## NiSi2 [Fm-3m, cubic], vacancy-assisted K migration, on the Si sublattice, in a pair with one Si vacancy
r2SCAN meta-GGA results
QTAIM (Bader) net atomic charge of K at the saddle point: 0.57 e
local magnetic moment on K in the transition state: 0 μ_B
relaxation volume at the saddle point: 9.4 Å^3
minimum K-Ni distance at the transition state: 2.44 angstrom
minimum K-Si distance at the transition state: 2.80 angstrom